DFT results

formula  system  method  mean length of the Si atom's bonds to the host (in the top atomic layer) [Å]  mean length of the Si atom's bonds to the host (in the second atomic layer) [Å]  mean length of the Si atom's bonds to the host (in the third atomic layer) [Å]  mean length of the Si atom's bonds to the host (in the fourth atomic layer) [Å]  mean length of the Si atom's bonds to the host (in the sixth atomic layer) [Å]
clean (110) face of InSb  neutral Si atom on Sb's site, lateral cell area of 1.80 nm²  r²SCAN+rVV10  2.60  2.59  2.60  2.59  2.59